Simulation summary

compound & space group & system & method & remark & result \\
\hline
NaCP & Cc, monoclinic & - & DFT (PBEsol) & doubtful & harmonic average of the effective mass of holes over crystal directions 1.814 m_0 \\
AlB3N4 & P-43m & -3% uniaxial strain along [111] & CAM-B3LYP & - & computed minimum direct band gap 8.155 eV \\
Pd7In & I4/mmm, tetragonal & uniaxial [100] strain of +3%, laterally clamped & vdW-DF-C09 & - & average DOS within approximately ±0.2 eV of the Fermi level 1.323 states/eV per atom \\
Be2Cd3S3Se2 & R3m, rhombohedral & - & DFT (PBEsol) & - & lowest zone-center optical phonon frequency (negative if imaginary) 21.89 cm-1 \\
MoCl6 & P-31m, trigonal & 1.5 GPa & PET-OMAD-S+D3(BJ) (machine-learned potential) & without LO-TO splitting & maximum zone-center phonon frequency (no LO-TO splitting) 399 cm-1 \\
ordered Zn0.5Hg0.5Se & Cm, monoclinic & - & r2SCAN meta-GGA & - & ΔE_f -0.53 eV per atom \\
TiNiCoAl & F-43m, cubic & - & PET-OMat-S (machine-learned potential) & - & bulk elastic modulus 165 GPa \\
NaGeCl3 & R3c, rhombohedral & biaxially strained by +0.75% in the (0001) plane & r2SCAN meta-GGA & - & lattice parameter a 7.238 Å; c 19.90 Å; volumetric mass density 2.229 g/cm3; average nearest-neighbour interatomic distance 2.450 Å; d_min(Cl–first shell) 2.373 Å; longest Cl–neighbour distance in the first coordination sphere 2.373 Å \\
CaPdBi2O6 & R3 & - & WC & - & atomic volume 13.9 A^3/atom \\
SrPd2As2 & I4/mmm & - & DFT (PBEsol) & - & bulk elastic modulus 92 GPa \\
Rb2Cu2HfS4 & C222, orthorhombic & - & DFT (PBEsol) & - & atomic volume 23.3 A^3/atom \\
HfThCl8 & I-4m2, tetragonal & biaxially strained by +0.5% in the (110) plane & r2SCAN meta-GGA & - & static dielectric constant 14.8 \\
BaCrNiAs2 & I-4m2, tetragonal & - & r2SCAN meta-GGA & doubtful & computed bandgap energy 0.00 eV \\
HfVSe2Te2 & P-6m2, hexagonal & - & BEEF-vdW & - & net spin moment 0.18 Bohr magnetons per atom \\
Cd3Cu & Pmm2, orthorhombic & - & DFT (PBEsol) & - & bulk elastic modulus 82 GPa \\
YAuZn2Ga & I-4m2, tetragonal & - & DFT-LDA & - & computed bandgap energy 0.00 eV \\
Sm6ZnCu2Al3 & Cmmm, orthorhombic & - & PET-OMat-S (machine-learned potential) & - & v_t (polycrystal) 1.847 km s⁻¹; Debye temperature from elastic constants 213.9 K \\
Pb2BiNbO6 & C2/m, monoclinic & - & MACE-MPA-0 (machine-learned potential) & - & bulk elastic modulus 116 GPa \\
ordered Al0.6Ga0.4As & Imm2, orthorhombic & - & PBEsol+D3(BJ) & - & atomic volume 22.4 A^3/atom \\
SrMnSn & P4/nmm & - & HSE06 hybrid DFT & - & computed bandgap energy 0.17 eV \\
In4Bi3SbS12 & Pm & - & PBEsol+D3 & doubtful: it includes the strain energy of another functional's geometry & excess enthalpy over a mechanical mixture of Pnma InSbS3 and Pnma InBiS3 0.955 meV per atom \\
HfNi5Al4 & P4/mmm, tetragonal & - & r2SCAN meta-GGA & - & volumetric mass density 7.694 g/cm3; average nearest-neighbour interatomic distance 2.502 Å; lattice parameter a 2.907 Å; c 14.80 Å; mean distance between the hafnium site and the 14 closest atoms 2.855 Å \\
RhAg4 & I4/m, tetragonal & under uniaxial strain of -1.2% in the [001] direction & HSE06 hybrid DFT & without LO-TO splitting & maximum zone-center phonon frequency (no LO-TO splitting) 167 cm-1 \\
Ta2NbN3 & P6_3/mmc, hexagonal & - & DFT (PBEsol) & - & elastic stiffness constant C33 831.8 GPa; elastic stiffness constant C44 288.7 GPa; ν_H 0.243; polycrystalline P-wave velocity 6.970 km s⁻¹; v_t (polycrystal) 4.058 km s⁻¹; Debye temperature from elastic constants 610.0 K \\
ordered Mg0.2Cd0.8S0.4Se0.6 & R3m, rhombohedral & at the lattice parameters of MgZn4S2Se3 & r2SCAN meta-GGA & - & average nearest-neighbour interatomic distance 2.416 Å; mean distance between the cadmium site and the 4 closest atoms 2.455 Å \\
SrMg2InSn & I4mm, tetragonal & strained +1.8% in shear between [110] and [001] & MS1 & - & average DOS within approximately ±0.2 eV of the Fermi level 0.257 states/eV per atom; ΔE vs. the undeformed cell 0.928 meV per atom; shear stress component 0.569 GPa \\
Pt2CuGa & Fmmm, orthorhombic & - & vdW-DF3-opt2 & - & average DOS within approximately ±0.4 eV of the Fermi level 0.252 states/eV per atom \\
CaLa2Ga3 & P4/mmm, tetragonal & under uniaxial strain of -2.4% in the [001] direction & HSE06 hybrid DFT & - & lowest zone-center optical phonon frequency (negative if imaginary) 54.92 cm-1 \\
BaZn3Al & I4mm, tetragonal & - & r2SCAN+rVV10 & - & atomic volume 22.0 A^3/atom \\
ordered AlW0.5Mo0.5 & P4mm, tetragonal & - & DFT (PBEsol) & - & bulk elastic modulus 186 GPa \\
LiScI4 & P2/m, monoclinic & - & r2SCAN+D3(BJ) & - & atomic volume 34.4 A^3/atom \\
FrRuF6 & R-3, rhombohedral & - & r2SCAN meta-GGA & - & atomic volume 18.5 A^3/atom \\